DFT results

According to PBEsol, ZrHfSrBaO6 (Pmmm) (remark: doubtful: the cell and its end members may not have kept one structure) has a mixing enthalpy with respect to P4/mmm Ba2HfZrO6 and P4/mmm Sr2HfZrO6 of 1.493 meV atom⁻¹.